Computed values

With r2SCAN+rVV10, we obtain for a TiO2/SnO2 superlattice (anatase structure, (100) orientation) (3 and 1 cation planes in turn, stress-free, space group Pmma) (remark: not checked against measurements) a mean bond length of Ti of 1.954 Å, a shortest bond of Ti of 1.895 Å, an effective coordination number of Ti of 5.9, a largest displacement of Ti from its ideal site of 0.09 Å, a mean bond length of Sn of 2.024 Å and a shortest bond of Sn of 1.988 Å. Calculations on the reaction SiH4* → SiH3* + H* on Ru/Si-terminated CsCl-type RuSi(110) precovered with 8.2 Cl per nm² (0.97 nm² cell) with harmonic transition-state theory on r2SCAN+rVV10//rev-vdW-DF2 (remark: the same calculation in rev-vdW-DF2 missed its lab check on clean surfaces' barriers; the surface itself rearranges; the layer has a lower arrangement that the search missed; the layer rearranges into a higher form than its reference, and a lower one may exist; the search may have missed a lower arrangement of the layer) yield a log10 of the forward rate constant in s⁻¹ (200 °C) of 9.2, a log10 of the forward rate constant in s⁻¹ (300 °C) of 9.9 and a log10 of the forward rate constant in s⁻¹ (400 °C) of 10.4. With HSE06, we obtain for C on O's site next to Ca on Hf's site in monoclinic HfO2 [P21/c] (charge -1, spin 1/2, on the O site with 3 Hf at a mean 2.08 Å, about C1 symmetry, nucleus: O with 3 Hf at 2.04 to 2.14 Å, 2.72 Å from the atom with the most spin) (remark: the sign means little, as η is near 1) a quadrupole coupling eQVzz/h of ¹⁷O of -0.74 MHz and a field-gradient asymmetry η of 0.99. Calculations on the reaction O-H* + Al(iBu)3 → O-Al(iBu)2* + isobutane (first ligand exchange) on hydroxylated α-Al2O3(0001), with 15.3 bridging OH per nm² (1.37 nm² cell) with r2SCAN+rVV10 yield a zero-point correction to the activation barrier (from the adsorbed state) of -0.11 eV, a zero-point correction to the transition-state energy (relative to the separated reactants) of -0.10 eV, a zero-point correction to the adsorption energy before reaction of 0.02 eV and a zero-point correction to the reaction energy (from the separated reactants to the separated products) of 0.03 eV. Calculations on the (Ge_Zr + Mg_Zr) complex in baddeleyite (ZrO2) (charge -1, spin 1/2, about C1 symmetry, nucleus: Mg with 6 O at 2.07 to 2.32 Å, part of the defect, 2.91 Å from the atom with the most spin) with r2SCAN on HSE06 geometries (remark: this charge is never the stable one; the isotropic part lacks core polarization) yield an isotropic ²⁵Mg hyperfine coupling a of 0.26 MHz and an axial ²⁵Mg hyperfine coupling b (A∥ = a + 2b) of -0.16 MHz. With PBEsol on rescaled r2SCAN geometries, we obtain for the bound vacancy–boron pair in Zr [P6_3/mmc] (B with 6 Zr neighbors, incl. vacancy formation, μ_B from α-rhombohedral B) (remark: not checked against measurements; a site further from the vacancy may bind it more) a solution energy (without zero-point energy) of 1.77 eV. Calculations on the reaction IrCp(CO)* → Ir(CO)* + (Cp)* on Ir(211) with harmonic transition-state theory on RPBE//rev-vdW-DF2 (remark: the barrier may be far too high, as the top wasn't joined to the reactant; no saddle, as the path falls straight to the products) yield a log10 of the backward rate constant in s⁻¹ (300 °C, per site at unit coverages) of 4.5. Calculations on a Zr atom (bonded to 6 O at 2.02 to 2.27 Å; 4.2 Å from the defect's centre; 4.9 Å into the amorphous ZrO2 from the interface) at interstitial H (charge +1; 2.4 Å into the amorphous ZrO2 from the interface) in a stack of amorphous ZrO2 film on amorphous Al2O3 with HSE06 ΔSCF (remark: atoms' shifts narrowly missed their lab check; one small model of the interface) yield a core-level Zr 3d binding-energy shift (relative to the same atom without the defect) of 0.14 eV. With rev-vdW-DF2, we obtain for monatomic oxygen adsorbed on the (211) facet of Rh after adsorption of ethyl-Cp groups to an areal density of 1.7 nm⁻² (surface cell area 1.78 nm²) (remark: this method missed its lab check on clean surfaces) a formation energy (against H2O(g) and H2(g)) of -0.07 eV. Calculations on Au on Y's site in cubic Y2O3 [Ia-3] (on the 24d site with 6 O neighbours at a mean 2.28 Å) with HSE06 yield a distance from the Au atom to its nearest neighbour, O (charge -4) of 2.46 Å and a displacement of the Au atom from the lattice site (charge -4) of 1.35 Å. With RPBE//rev-vdW-DF2, we obtain for Si3H8 adsorbed on the F-precovered Si-terminated C54-TiSi2(111) surface (15.4 F/nm²) (surface cell area 1.36 nm²) (remark: the same calculation in rev-vdW-DF2 missed its lab check on clean surfaces; the surface itself rearranges; the layer rearranges into a lower form than its reference; an adsorbed state may be short-lived; it may split as it lands; the layer has a lower arrangement that the search missed; may include a further rebuilding of the surface; it binds differently on the clean surface) a change in adsorption energy from the clean surface (positive if weaker) of -0.27 eV. With r2SCAN on HSE06 geometries, we obtain for the (Al_La + Y_La) complex in hexagonal La2O3 [P-3m1] (charge -1, spin 1/2, about Cs symmetry, nucleus: La with 7 O at 2.34 to 2.74 Å, 3.98 Å from the atom with the most spin, mean of 2 alike) (remark: the isotropic part lacks core polarization) an isotropic ¹³⁹La hyperfine coupling a of 20.2 MHz and an axial ¹³⁹La hyperfine coupling b (A∥ = a + 2b) of -0.42 MHz. Calculations on a freestanding (0001) thin film (t = 3.01 nm) of Ti [P6_3/mmc] (13 atomic layers thick, [11-20] transport direction, T = 300 K) with r²SCAN (remark: not checked against measurements; magnetic here, unlike the bulk, perhaps spuriously; functionals differ widely on its moments) yield a ballistic conductance per width of 22.5 G₀/nm, a ballistic conductance per cross-sectional area of 0.578 ×10¹⁵ S/m², a ratio to the bulk's ballistic conductance per area of 0.944, a ratio to the bulk's conductivity (at the same constant relaxation time) of 0.874 and a share of the ballistic conductance in the majority spin channel of 54 %. Calculations on Si on Ga's site with added H near the interface of Si3N4 on the polar faces of GaN (interface 1 (Si3N4 on Ga-polar GaN(0001)), 3.3 Å into the GaN) with HSE06 (remark: one site in one model; the passivant doesn't stay bonded at the defect; its depth differs with its charge; this method missed its lab check) yield an isotropic Ga-69 hyperfine coupling of the atom with the most spin (charge state +1) of 2517.0 MHz. Calculations on N_O with added H near the a-Al2O3/a-InGaZnO4 interface (6.5 Å into the a-InGaZnO4 from interface 1) with HISS (remark: one site in one model; the glass itself may hold the carrier; the passivant doesn't stay bonded at the defect; includes a wider rearrangement of the stack; an unsure charge correction; its depth differs with its charge; the same calculation in HSE06 missed its lab check) yield a transition level above valence band of amorphous InGaZnO4 (+6/+3) of 2.57 eV. Calculations on the reaction As4(g) → As4* (adsorption of a growth species) on pristine (110) facet of GaP (1.25 nm² supercell) with r2SCAN+rVV10 (remark: its k-points omit Γ, so the gap may be too wide) yield a highest occupied level of the slab (before adsorption, relative to vacuum) of -5.79 eV, a lowest unoccupied level of the slab (before adsorption, relative to vacuum) of -3.92 eV, a highest occupied level of the slab (with the molecule adsorbed, relative to vacuum) of -5.38 eV and a lowest unoccupied level of the slab (with the molecule adsorbed, relative to vacuum) of -3.50 eV. Calculations on a single Y adatom on clean InP(110) with rev-vdW-DF2 (remark: the same calculation in r2SCAN+rVV10 missed its lab check on barriers; the adatom is metastable, as it's lower once it enters or rearranges the surface; it may sink or react before it hops; it lies within the top layers, so is no ordinary adatom) yield a hopping diffusion barrier in the easiest direction of 0.660 eV and a hopping diffusion barrier in the second easiest direction of 1.317 eV. With r2SCAN on HSE06 geometries, we obtain for the (B_Si + Vac_O) complex in hafnon (HfSiO4) (charge +2, spin 1/2, about Cs symmetry, nucleus: Hf with 7 O at 2.08 to 2.25 Å, 2.25 Å from the atom with the most spin) (remark: the isotropic part lacks core polarization) an isotropic ¹⁷⁷Hf hyperfine coupling a of -15.8 MHz and an axial ¹⁷⁷Hf hyperfine coupling b (A∥ = a + 2b) of -0.96 MHz. With r²SCAN, we obtain for defect complex of an oxygen vacancy and an added hydrogen atom near the a-HfO2/a-Al2O3 heterointerface (5.0 Å into the a-Al2O3 from interface 1) (remark: one site in one model; not checked against measurements) a binding energy (positive if bound) relative to interstitial H 4.6 Å into the amorphous Al2O3 (Fermi level at the CBM of amorphous HfO2) of -0.01 eV. With r2SCAN+rVV10 + transition-state theory with a kT/h prefactor, we obtain for the •Si≡O3 defect near the interface of SiO2 on Si-strained Si0.75Ge0.25(001) (3.6 Å into the amorphous SiO2 from interface 2, total charge 0, reaction: Si• + H2O → Si-OH + H) (remark: one path at one site in one model; the bonds that change differ from those named; the released atom ends up bonded, not free; more than one step, with one saddle converged; not checked against measurements) a log10 of the zero-point-corrected reverse rate per second (at 125 °C) of -8.9 and a log10 of the zero-point-corrected reverse rate per second (at 400 °C) of 0.2. Calculations on Nb3Al with an amorphous structure (rapidly cooled from the liquid state) with PBEsol (remark: not fully relaxed; a learned potential made the glass) yield a density of 7.21 g/cm³ and a volume change from the Pm-3n crystal with as many atoms (uncertain by 0.5 points or more) of 2.2 %. Calculations on the reaction Si-Si + NH3 → Si-NH2 + H-Si of one molecule with one Si-Si bond in SiOₓ (amorphous, x = 1.75, cell formula Si40O70) (minimum from a search over such bonds) with PBE0-D3(BJ) on r2SCAN+rVV10 geometries (remark: the same calculation in r2SCAN+rVV10 missed its lab check on reaction energies; the glass is a bond-switching model) yield a reaction energy (from the free gas and the empty glass, negative if favourable) of -0.83 eV. Calculations on a Ga atom (bonded to 4 O; 3.81 Å from the defect) at interstitial H (charge +1; as a hydroxyl; nearest metals Ga at 2.5 Å, Ga at 2.6 Å, In at 2.8 Å, Ga at 2.8 Å and In at 2.9 Å) in amorphous oxide of In and Ga in the atomic ratio 1:5 with r²SCAN (remark: not checked against measurements; a learned potential made the glass; without the cell's charged background, about 0.2 eV higher per unit of positive charge; with the core hole its sign may differ) yield an initial-state Ga 1s binding-energy shift (relative to its element's mean in the defect-free film) of -0.15 eV and an initial-state Ga 1s binding-energy shift (relative to the same atom without the defect) of -0.01 eV. Calculations on an O atom (bonded to 1 In, 1 Ga and 2 Zn; 2.52 Å from the defect) at interstitial H (charge -1; as H on metal; nearest metals Ga at 1.6 Å, Ga at 1.9 Å, Zn at 3.1 Å, In at 3.1 Å and Ga at 3.4 Å) in amorphous InGaZnO_x (In/Ga/Zn molar ratio 2/1/2) with r²SCAN (remark: such values missed their lab check; a learned potential made the glass; usually not the lowest form at this charge; includes a lasting rearrangement of the glass) yield a quadrupole coupling C_Q of ¹⁷O of 4.13 MHz and a field-gradient asymmetry η of 0.67.